Q: What does r2SCAN give for an O atom (bonded to 4 In; 3.60 Å from the defect) at an O vacancy (charge 0; the missing O was bonded to 2 In and 1 Ga; nearest metals Ga at 1.5 Å, In at 1.9 Å, In at 2.4 Å, In at 3.2 Å and Ga at 3.3 Å) in amorphous InGaO_x (In/Ga = 2/1) (remark: such values missed their lab check; a learned potential made the glass)?
A: The ¹⁷O C_Q is 2.74 MHz and the quadrupole asymmetry parameter η is 0.22.

Q: What does r2SCAN+rVV10 give for a shorted capacitor of polar (Pca21) Hf0.5Zr0.5O2 (111) between Pt(111) electrodes (6 cation planes thick, ordered alloy, fcc Pt strained to fit the film, abrupt single-domain model, polarization counted from cubic fluorite, with Ta in place of all the outermost cations and 1/2 O added for each outermost cation at its top interface) (remark: not checked against measurements; an electrode reconstructed; such voltages were far off in lab checks, mostly with the wrong sign)?
A: The built-in voltage V_bi (top minus bottom electron barrier, D = 0) is -0.40 V.

Q: What does HSE06 give for an Y substitutional on Zr complexed with H at an interstitial site in monoclinic ZrO2 (space group P21/c) (most stable geometry for each charge state) (remark: the pair may not be bound; not checked against measurements)?
A: The (0/2−) thermodynamic transition level above the valence band edge is 4.24 eV, the shift per unit pressure of the (0/-2) defect level measured from the valence band edge, E_T − E_V is 15 meV/GPa and the pressure coefficient of E_C − ε(0/-2) is -18 meV/GPa.

Q: What does HSE06-D3(BJ)//r2SCAN+rVV10 give for the reaction O-H* + Ga(NEt2)3 → O-Ga(NEt2)2* + HNEt2 (first ligand exchange) on hydroxylated β-Ga2O3(010), with 5.8 terminal OH and 5.8 bridging OH per nm² (1.37 nm² cell) (remark: not checked against measurements)?
A: The E_ads before reaction (negative = bound) is -1.79 eV, the overall reaction energy at the best site found, separated reactants to separated products is -1.89 eV and the reaction energy ΔE, separated reactants → adsorbed products (before desorption) is -1.64 eV.